Calculated properties

rhombohedral AuSn2Bi in R3m, no. 160; r2SCAN+rVV10; number of electrons in occupied 5d states per Au atom: 9.6; occupied Au 5d band center relative to the Fermi level: -5.02 eV; number of electrons in occupied 5s states per Sn atom: 1.7; occupied Sn 5s band center relative to the Fermi level: -6.88 eV; number of electrons in occupied 5p states per Sn atom: 2.5; occupied Sn 5p band center relative to the Fermi level: -3.20 eV
hexagonal YIr6Ge3Si in P-6m2, no. 187; DFT (r2SCAN); number of electrons in occupied 4d states per Y atom: 2.1; occupied Y 4d band center relative to the Fermi level: -3.28 eV; number of electrons in occupied 5d states per Ir atom: 8.1; occupied Ir 5d band center relative to the Fermi level: -3.37 eV; number of electrons in occupied 4s states per Ge atom: 1.3; occupied Ge 4s band center relative to the Fermi level: -9.94 eV
orthorhombic CsTl2Br4 in Cmcm, no. 63; r2SCAN+rVV10; number of electrons in occupied 5p states per Cs atom: 6.0; occupied Cs 5p band center relative to the Fermi level: -7.66 eV; number of electrons in occupied 6s states per Tl atom: 1.8; occupied Tl 6s band center relative to the Fermi level: -4.23 eV; number of electrons in occupied 6p states per Tl atom: 1.0; number of electrons in occupied 4p states per Br atom: 5.4
monoclinic PdAu6Zn2 in C2/m, no. 12; DFT (r2SCAN); number of electrons in occupied 4d states per Pd atom: 9.5; occupied Pd 4d band center relative to the Fermi level: -2.27 eV; number of electrons in occupied 5d states per Au atom: 9.8; occupied Au 5d band center relative to the Fermi level: -4.58 eV; number of electrons in occupied 3d states per Zn atom: 10; occupied Zn 3d band center relative to the Fermi level: -7.79 eV
tetragonal NiIrPt6 in I4/mmm, no. 139; DFT (r2SCAN); number of electrons in occupied 3d states per Ni atom: 8.6; occupied Ni 3d band center relative to the Fermi level: -2.38 eV; number of electrons in occupied 5d states per Ir atom: 7.9; occupied Ir 5d band center relative to the Fermi level: -3.33 eV; number of electrons in occupied 5d states per Pt atom: 8.9; occupied Pt 5d band center relative to the Fermi level: -3.59 eV
monoclinic Ni5(TeO3)4Br2 in C2/c, no. 15; r2SCAN+U+rVV10; number of electrons in occupied 3d states per Ni atom: 8.2; occupied Ni 3d band center relative to the valence band maximum: -2.89 eV; number of electrons in occupied 5s states per Te atom: 1.4; occupied Te 5s band center relative to the valence band maximum: -8.56 eV; number of electrons in occupied 5p states per Te atom: 1.9; occupied Te 5p band center relative to the valence band maximum: -4.48 eV
NiZn2Si2 in C2/m; DFT (r2SCAN); number of electrons in occupied 3d states per Ni atom: 9.0; occupied Ni 3d band center relative to the Fermi level: -2.79 eV; number of electrons in occupied 3d states per Zn atom: 10; occupied Zn 3d band center relative to the Fermi level: -7.73 eV; number of electrons in occupied 3p states per Si atom: 3.3; occupied Si 3p band center relative to the Fermi level: -4.46 eV
tetragonal Sc2TiAuN in P4/mmm, no. 123; DFT (r2SCAN); number of electrons in occupied 2p states per N atom: 4.2; occupied N 2p band center relative to the Fermi level: -4.55 eV
orthorhombic Rb2NaPuBr5 in Cmc21, no. 36; r2SCAN+U; number of electrons in occupied 4p states per Rb atom: 6.0; occupied Rb 4p band center relative to the valence band maximum: -12.91 eV; number of electrons in occupied 6d states per Pu atom: 1.1; occupied Pu 6d band center relative to the valence band maximum: -5.31 eV; number of electrons in occupied 5f states per Pu atom: 6.0; occupied Pu 5f band center relative to the valence band maximum: -0.40 eV
monoclinic TlHgAlCl4 in C2/m, no. 12; r2SCAN+rVV10; number of electrons in occupied 3p states per Cl atom: 5.5; occupied Cl 3p band center relative to the valence band maximum: -2.81 eV
tetragonal KRaBiTeO6 in P4/nmm, no. 129; DFT (r2SCAN); number of electrons in occupied 3p states per K atom: 6.0; occupied K 3p band center relative to the valence band maximum: -12.29 eV; number of electrons in occupied 6s states per Bi atom: 1.7; occupied Bi 6s band center relative to the valence band maximum: -7.92 eV; number of electrons in occupied 6p states per Bi atom: 1.2; occupied Bi 6p band center relative to the valence band maximum: -4.56 eV
Zr4NbZn5 in P4/mmm; DFT (r2SCAN); number of electrons in occupied 4d states per Zr atom: 3.5; occupied Zr 4d band center relative to the Fermi level: -1.77 eV; number of electrons in occupied 4d states per Nb atom: 4.8; occupied Nb 4d band center relative to the Fermi level: -1.92 eV; number of electrons in occupied 3d states per Zn atom: 9.9; occupied Zn 3d band center relative to the Fermi level: -7.33 eV
Co3Cr3Sb2O16 in P1; r2SCAN+U; number of electrons in occupied 3d states per Co atom: 7.1; occupied Co 3d band center relative to the valence band maximum: -2.79 eV; number of electrons in occupied 3d states per Cr atom: 3.9; occupied Cr 3d band center relative to the valence band maximum: -3.10 eV; number of electrons in occupied 5s states per Sb atom: 0.7; occupied Sb 5s band center relative to the valence band maximum: -8.61 eV
hexagonal Hf6CrGa2 in P-62m, no. 189; DFT (r2SCAN); number of electrons in occupied 5d states per Hf atom: 3.0; occupied Hf 5d band center relative to the Fermi level: -1.60 eV; number of electrons in occupied 3d states per Cr atom: 5.1; occupied Cr 3d band center relative to the Fermi level: -1.97 eV; number of electrons in occupied 4s states per Ga atom: 1.1; occupied Ga 4s band center relative to the Fermi level: -6.58 eV
cubic Hg6TiP4Cl7 in Pa-3, no. 205; DFT (r2SCAN); number of electrons in occupied 5d states per Hg atom: 9.9; occupied Hg 5d band center relative to the valence band maximum: -7.46 eV; number of electrons in occupied 3d states per Ti atom: 2.5; number of electrons in occupied 3p states per P atom: 3.8; number of electrons in occupied 3p states per Cl atom: 5.6; occupied Cl 3p band center relative to the valence band maximum: -3.74 eV
orthorhombic La2GaSn in Amm2, no. 38; DFT (r2SCAN); number of electrons in occupied 4p states per Ga atom: 2.2; occupied Ga 4p band center relative to the Fermi level: -1.62 eV; number of electrons in occupied 5s states per Sn atom: 1.3; occupied Sn 5s band center relative to the Fermi level: -7.29 eV; number of electrons in occupied 5p states per Sn atom: 2.8; occupied Sn 5p band center relative to the Fermi level: -1.99 eV
triclinic BaPuO4(OH)·H2O in P-1, no. 2; r2SCAN+U; number of electrons in occupied 2p states per O atom: 4.7; occupied O 2p band center relative to the valence band maximum: -2.28 eV; number of electrons in occupied 1s states per H atom: 0.3; occupied H 1s band center relative to the valence band maximum: -6.31 eV
monoclinic CrTiTe4 in C2/m, no. 12; r2SCAN+rVV10; number of electrons in occupied 5p states per Te atom: 4.3; occupied Te 5p band center relative to the Fermi level: -2.57 eV
monoclinic TaWSi4 in C2/m, no. 12; DFT (r2SCAN); number of electrons in occupied 5d states per Ta atom: 4.5; occupied Ta 5d band center relative to the Fermi level: -2.84 eV; number of electrons in occupied 5d states per W atom: 5.4; occupied W 5d band center relative to the Fermi level: -3.03 eV; number of electrons in occupied 3p states per Si atom: 2.7; occupied Si 3p band center relative to the Fermi level: -4.44 eV
orthorhombic Rb2CuF4 in Cmce, no. 64; r2SCAN+U; number of electrons in occupied 4p states per Rb atom: 6.0; occupied Rb 4p band center relative to the valence band maximum: -8.35 eV; number of electrons in occupied 3d states per Cu atom: 9.1; occupied Cu 3d band center relative to the valence band maximum: -2.67 eV; number of electrons in occupied 2p states per F atom: 5.8; occupied F 2p band center relative to the valence band maximum: -2.39 eV
BaPtAg2 in R3m; DFT (r2SCAN); number of electrons in occupied 5p states per Ba atom: 6.0; occupied Ba 5p band center relative to the Fermi level: -13.87 eV; number of electrons in occupied 5d states per Pt atom: 9.4; occupied Pt 5d band center relative to the Fermi level: -2.34 eV; number of electrons in occupied 4d states per Ag atom: 9.9; occupied Ag 4d band center relative to the Fermi level: -4.73 eV
orthorhombic W5NiIr6 in Immm, no. 71; DFT (r2SCAN); number of electrons in occupied 5d states per W atom: 4.9; occupied W 5d band center relative to the Fermi level: -3.46 eV; number of electrons in occupied 3d states per Ni atom: 8.8; occupied Ni 3d band center relative to the Fermi level: -2.05 eV; number of electrons in occupied 5d states per Ir atom: 7.9; occupied Ir 5d band center relative to the Fermi level: -3.79 eV
cubic Fe2VGa in Fm-3m, no. 225; DFT (r2SCAN); number of electrons in occupied 4p states per Ga atom: 2.8; occupied Ga 4p band center relative to the Fermi level: -3.58 eV
orthorhombic Y4ZnSi3 in Pmm2, no. 25; DFT (r2SCAN); number of electrons in occupied 4d states per Y atom: 2.2; occupied Y 4d band center relative to the Fermi level: -1.92 eV; number of electrons in occupied 3d states per Zn atom: 9.9; occupied Zn 3d band center relative to the Fermi level: -7.25 eV; number of electrons in occupied 3p states per Si atom: 3.1; occupied Si 3p band center relative to the Fermi level: -2.75 eV